r2SCAN-D4//PBE0-D3(BJ) gives the gas-phase reaction Ru(CH3)Cp(CO)2 → Ru(CH3)(CO)2 + Cp (remark: not checked against measurements) an enthalpy change for the reaction at 298 K of 400.1 kJ mol⁻¹.